Calculated properties

We ran r2SCAN+rVV10 on Pb7Sb2F20 (C2/m) (remark: without LO-TO splitting) and found that its highest zone-center phonon is 521 cm-1.

We ran r2SCAN+U on triclinic Na4CaFe3(PO4)4 (#2) (remark: without LO-TO splitting) and found that its highest zone-center phonon is 1123 cm-1.

We ran r2SCANh on rhombohedral Ca7(CN2)3F8 (#166) (remark: without LO-TO splitting) and found that its highest zone-center phonon is 2236 cm-1.

When hexagonal Ca2SiO3(CN2) (#189) is calculated with PBE0 (remark: without LO-TO splitting), the highest zone-center phonon is 2173 cm-1.

When triclinic CaVO3 (#2) is calculated with r2SCAN+U (remark: without LO-TO splitting), the highest zone-center phonon is 708 cm-1.

We ran r2SCAN on trigonal Zn3NiTi2O9 (#158) (remark: without LO-TO splitting) and found that its highest zone-center phonon is 790 cm-1.

When orthorhombic InSbSe3 (#62) is calculated with r2SCAN+rVV10 (remark: without LO-TO splitting), the highest zone-center phonon is 223 cm-1.

When Ca5Ta4O15 (P-3c1) is calculated with r2SCANh (remark: without LO-TO splitting), the highest zone-center phonon is 945 cm-1.

We ran r2SCAN on calcite-type AlBO3 (R-3c) (remark: without LO-TO splitting) and found that its highest zone-center phonon is 1265 cm-1.

When Cd2SnGeP4 (I-4) is calculated with r2SCANh (remark: without LO-TO splitting), the highest zone-center phonon is 375 cm-1.

When monoclinic ordered Sc0.25Ga0.75N (#8) is calculated with r2SCAN (remark: without LO-TO splitting), the highest zone-center phonon is 699 cm-1.

When monoclinic Mn4Ti3Ge2O18 (#12) is calculated with r2SCAN+U (remark: without LO-TO splitting), the highest zone-center phonon is 815 cm-1.